Simulation summary

Formula, Space group, Case, Theory, Remark, Result
orthorhombic CoB, Pnma, "crystal structure from r²SCAN, cell edges b, c, a in order of increasing length", r²SCAN + Boltzmann transport with a constant relaxation time, "this method missed its lab check on Hall coefficients for a constant mean free path; it has a gap, or nearly one, in some functional, so may be no metal", "low-field ordinary Hall constant at 295 K for a field applied along the a direction (positive if hole-like) -47.8 ×10⁻¹⁰ m³/C; normal Hall coefficient at 295 K (low field along b, negative for n-type conduction) -91.9 ×10⁻¹⁰ m³/C; low-field ordinary Hall coefficient R_H at 295 K for B ∥ c 1.95 ×10⁻¹⁰ m³/C; direction-averaged ordinary low-field Hall coefficient R_H at 295 K (negative for electrons) -45.9 ×10⁻¹⁰ m³/C"
tetragonal YIrSi3, I4mm, structure optimized with r2SCAN, r²SCAN + Boltzmann transport with a constant mean free path, "this method missed its lab check; the bands' parts of the mean Hall coefficient nearly cancel, so unequal scattering could change even its sign", low-field ordinary Hall constant at 295 K for a field applied along the a direction (positive if hole-like) 0.877 ×10⁻¹⁰ m³/C; low-field ordinary Hall coefficient R_H at 295 K for B ∥ c 1.84 ×10⁻¹⁰ m³/C; direction-averaged ordinary low-field Hall coefficient R_H at 295 K (negative for electrons) 1.20 ×10⁻¹⁰ m³/C
ScPdSn, P-62c, r2SCAN structure, PBEsol + Boltzmann transport with a constant relaxation time, the same calculation in r2SCAN missed its lab check on Hall coefficients for a constant mean free path; a component's sign depends on the scattering that is assumed; so anisotropic that a polycrystal's value can lie far from the mean, low-field ordinary Hall constant at 295 K for a field applied along the a direction (positive if hole-like) -2.06 ×10⁻¹⁰ m³/C; low-field ordinary Hall coefficient R_H at 295 K for B ∥ c 9.85 ×10⁻¹⁰ m³/C; direction-averaged ordinary low-field Hall coefficient R_H at 295 K (negative for electrons) 1.91 ×10⁻¹⁰ m³/C
cubic Ca3Ir4Si4, I-43m, structure optimized with r2SCAN, LAK + Boltzmann transport with a constant mean free path, the same calculation in r2SCAN missed its lab check, ordinary low-field Hall coefficient R_H at 295 K (negative for electrons) -0.779 ×10⁻¹⁰ m³/C
La10Si8O3, P6/mmm, r2SCAN structure, LAK + Boltzmann transport with a constant mean free path, the same calculation in r2SCAN missed its lab check, low-field ordinary Hall constant at 295 K for a field applied along the a direction (positive if hole-like) -1.32 ×10⁻¹⁰ m³/C; low-field ordinary Hall coefficient R_H at 295 K for B ∥ c -7.25 ×10⁻¹⁰ m³/C; direction-averaged ordinary low-field Hall coefficient R_H at 295 K (negative for electrons) -3.29 ×10⁻¹⁰ m³/C
L12 Ni3Si, -, structure optimized with r2SCAN, LAK + Boltzmann transport with a constant mean free path, the same calculation in r2SCAN missed its lab check; the mean Hall coefficient's sign depends on the scattering that is assumed, ordinary low-field Hall coefficient R_H at 295 K (negative for electrons) 0.666 ×10⁻¹⁰ m³/C
hexagonal Re2C, P6_3/mmc, structure optimized with r2SCAN, r²SCAN + Boltzmann transport with a constant mean free path, "this method missed its lab check; the bands' parts of the mean Hall coefficient nearly cancel, so unequal scattering could change even its sign; so anisotropic that a polycrystal's value can lie far from the mean", low-field ordinary Hall constant at 295 K for a field applied along the a direction (positive if hole-like) 0.668 ×10⁻¹⁰ m³/C; low-field ordinary Hall coefficient R_H at 295 K for B ∥ c -2.16 ×10⁻¹⁰ m³/C; direction-averaged ordinary low-field Hall coefficient R_H at 295 K (negative for electrons) -0.275 ×10⁻¹⁰ m³/C
B2 NiAl, Pm-3m, structure optimized with r2SCAN, HSE06 + Boltzmann transport with a constant relaxation time, the same calculation in r2SCAN missed its lab check on Hall coefficients for a constant mean free path, ordinary low-field Hall coefficient R_H at 295 K (negative for electrons) 0.406 ×10⁻¹⁰ m³/C
Heusler Ni2CuSb, -, structure optimized with r2SCAN, HSE06 + Boltzmann transport with a constant relaxation time, the same calculation in r2SCAN missed its lab check on Hall coefficients for a constant mean free path; the lattice has imaginary phonons at 295 K in one or more functionals, ordinary low-field Hall coefficient R_H at 295 K (negative for electrons) 0.411 ×10⁻¹⁰ m³/C
tetragonal BaAg2Sn2, I4/mmm, structure optimized with r2SCAN, PBEsol + Boltzmann transport with a constant mean free path, the same calculation in r2SCAN missed its lab check, low-field ordinary Hall constant at 295 K for a field applied along the a direction (positive if hole-like) 0.969 ×10⁻¹⁰ m³/C; low-field ordinary Hall coefficient R_H at 295 K for B ∥ c -0.659 ×10⁻¹⁰ m³/C; direction-averaged ordinary low-field Hall coefficient R_H at 295 K (negative for electrons) 0.426 ×10⁻¹⁰ m³/C
NiAs2, Pbca, "r2SCAN structure, axes a < b < c", LAK + Boltzmann transport with a constant relaxation time, the same calculation in r2SCAN missed its lab check on Hall coefficients for a constant mean free path; a component's sign depends on the scattering that is assumed, "low-field ordinary Hall constant at 295 K for a field applied along the a direction (positive if hole-like) -15.1 ×10⁻¹⁰ m³/C; normal Hall coefficient at 295 K (low field along b, negative for n-type conduction) 6.37 ×10⁻¹⁰ m³/C; low-field ordinary Hall coefficient R_H at 295 K for B ∥ c 4.47 ×10⁻¹⁰ m³/C; direction-averaged ordinary low-field Hall coefficient R_H at 295 K (negative for electrons) -1.42 ×10⁻¹⁰ m³/C"
orthorhombic Ba3Al2Sn2, Immm, "relaxed using the r2SCAN functional, a the shortest axis and c the longest", PBEsol + Boltzmann transport with a constant mean free path, the same calculation in r2SCAN missed its lab check; the mean Hall coefficient's sign depends on the scattering that is assumed; so anisotropic that a polycrystal's value can lie far from the mean, "low-field ordinary Hall constant at 295 K for a field applied along the a direction (positive if hole-like) 13.1 ×10⁻¹⁰ m³/C; normal Hall coefficient at 295 K (low field along b, negative for n-type conduction) -16.9 ×10⁻¹⁰ m³/C; low-field ordinary Hall coefficient R_H at 295 K for B ∥ c -0.977 ×10⁻¹⁰ m³/C; direction-averaged ordinary low-field Hall coefficient R_H at 295 K (negative for electrons) -1.60 ×10⁻¹⁰ m³/C"
hexagonal CaRh6As4, P-6m2, structure optimized with r2SCAN, HSE06 + Boltzmann transport with a constant relaxation time, the same calculation in r2SCAN missed its lab check on Hall coefficients for a constant mean free path, low-field ordinary Hall constant at 295 K for a field applied along the a direction (positive if hole-like) -2.16 ×10⁻¹⁰ m³/C; low-field ordinary Hall coefficient R_H at 295 K for B ∥ c 1.09 ×10⁻¹⁰ m³/C; direction-averaged ordinary low-field Hall coefficient R_H at 295 K (negative for electrons) -1.08 ×10⁻¹⁰ m³/C
B1 LaSe, -, structure optimized with r2SCAN, r²SCAN + spin-orbit coupling + Boltzmann transport with a constant relaxation time, "the same calculation in r2SCAN missed its lab check on Hall coefficients for a constant mean free path; without dispersion, so weakly bound layers or chains may lie too far apart", ordinary low-field Hall coefficient R_H at 295 K (negative for electrons) -3.15 ×10⁻¹⁰ m³/C
rhombohedral Pt2Te3, R-3m, structure optimized with r2SCAN, LAK + Boltzmann transport with a constant relaxation time, "the same calculation in r2SCAN missed its lab check on Hall coefficients for a constant mean free path; without dispersion, so weakly bound layers or chains may lie too far apart; so anisotropic that a polycrystal's value can lie far from the mean", low-field ordinary Hall constant at 295 K for a field applied along the a direction (positive if hole-like) 9.46 ×10⁻¹⁰ m³/C; low-field ordinary Hall coefficient R_H at 295 K for B ∥ c 9.02 ×10⁻¹⁰ m³/C; direction-averaged ordinary low-field Hall coefficient R_H at 295 K (negative for electrons) 9.31 ×10⁻¹⁰ m³/C
YIr3, R-3m, r2SCAN structure, PBEsol + Boltzmann transport with a constant mean free path, the same calculation in r2SCAN missed its lab check, low-field ordinary Hall constant at 295 K for a field applied along the a direction (positive if hole-like) 0.614 ×10⁻¹⁰ m³/C; low-field ordinary Hall coefficient R_H at 295 K for B ∥ c 1.31 ×10⁻¹⁰ m³/C; direction-averaged ordinary low-field Hall coefficient R_H at 295 K (negative for electrons) 0.846 ×10⁻¹⁰ m³/C
1T-Nb2CS2, -, structure optimized with r2SCAN, r²SCAN + spin-orbit coupling + Boltzmann transport with a constant relaxation time, "the same calculation in r2SCAN missed its lab check on Hall coefficients for a constant mean free path; without dispersion, so weakly bound layers or chains may lie too far apart; so anisotropic that a polycrystal's value can lie far from the mean; numerically unsure, as it hardly conducts in one direction", low-field ordinary Hall constant at 295 K for a field applied along the a direction (positive if hole-like) -0.335 ×10⁻¹⁰ m³/C; low-field ordinary Hall coefficient R_H at 295 K for B ∥ c -2.70 ×10⁻¹⁰ m³/C; direction-averaged ordinary low-field Hall coefficient R_H at 295 K (negative for electrons) -1.12 ×10⁻¹⁰ m³/C
RuB2, Pmmn, "r2SCAN structure, axes a < c < b", LAK + Boltzmann transport with a constant mean free path, the same calculation in r2SCAN missed its lab check; a component's sign depends on the scattering that is assumed, "low-field ordinary Hall constant at 295 K for a field applied along the a direction (positive if hole-like) -2.60 ×10⁻¹⁰ m³/C; normal Hall coefficient at 295 K (low field along b, negative for n-type conduction) -0.145 ×10⁻¹⁰ m³/C; low-field ordinary Hall coefficient R_H at 295 K for B ∥ c 4.47 ×10⁻¹⁰ m³/C; direction-averaged ordinary low-field Hall coefficient R_H at 295 K (negative for electrons) 0.575 ×10⁻¹⁰ m³/C"
monoclinic La4C5Cl2, C2/m, "crystal structure from r²SCAN, cell edges b, c, a in order of increasing length", HSE06 + Boltzmann transport with a constant relaxation time, the same calculation in r2SCAN missed its lab check on Hall coefficients for a constant mean free path, direction-averaged ordinary low-field Hall coefficient R_H at 295 K (negative for electrons) -9.40 ×10⁻¹⁰ m³/C
tetragonal SrRu2Ge2, I4/mmm, structure optimized with r2SCAN, r²SCAN + spin-orbit coupling + Boltzmann transport with a constant mean free path, the same calculation in r2SCAN missed its lab check; the mean Hall coefficient's sign depends on the scattering that is assumed, low-field ordinary Hall constant at 295 K for a field applied along the a direction (positive if hole-like) -9.79 ×10⁻¹⁰ m³/C; low-field ordinary Hall coefficient R_H at 295 K for B ∥ c 5.97 ×10⁻¹⁰ m³/C; direction-averaged ordinary low-field Hall coefficient R_H at 295 K (negative for electrons) -4.54 ×10⁻¹⁰ m³/C
tetragonal YPt2Si2, P4/nmm, structure optimized with r2SCAN, HSE06 + Boltzmann transport with a constant relaxation time, the same calculation in r2SCAN missed its lab check on Hall coefficients for a constant mean free path, low-field ordinary Hall constant at 295 K for a field applied along the a direction (positive if hole-like) 1.78 ×10⁻¹⁰ m³/C; low-field ordinary Hall coefficient R_H at 295 K for B ∥ c 0.113 ×10⁻¹⁰ m³/C; direction-averaged ordinary low-field Hall coefficient R_H at 295 K (negative for electrons) 1.22 ×10⁻¹⁰ m³/C
tetragonal Y2CdGe2, P4/mbm, structure optimized with r2SCAN, LAK + Boltzmann transport with a constant mean free path, the same calculation in r2SCAN missed its lab check; a component's sign depends on the scattering that is assumed, low-field ordinary Hall constant at 295 K for a field applied along the a direction (positive if hole-like) -2.96 ×10⁻¹⁰ m³/C; low-field ordinary Hall coefficient R_H at 295 K for B ∥ c 21.1 ×10⁻¹⁰ m³/C; direction-averaged ordinary low-field Hall coefficient R_H at 295 K (negative for electrons) 5.04 ×10⁻¹⁰ m³/C
monoclinic Ca5Au4, P2_1/c, "relaxed using the r2SCAN functional, c the shortest axis and b the longest", r²SCAN + Boltzmann transport with a constant relaxation time, this method missed its lab check on Hall coefficients for a constant mean free path, direction-averaged ordinary low-field Hall coefficient R_H at 295 K (negative for electrons) -3.15 ×10⁻¹⁰ m³/C
La3Pt4, R-3, r2SCAN structure, r²SCAN + Boltzmann transport with a constant relaxation time, this method missed its lab check on Hall coefficients for a constant mean free path; the mean Hall coefficient's sign depends on the scattering that is assumed, low-field ordinary Hall constant at 295 K for a field applied along the a direction (positive if hole-like) 2.15 ×10⁻¹⁰ m³/C; low-field ordinary Hall coefficient R_H at 295 K for B ∥ c 12.5 ×10⁻¹⁰ m³/C; direction-averaged ordinary low-field Hall coefficient R_H at 295 K (negative for electrons) 5.59 ×10⁻¹⁰ m³/C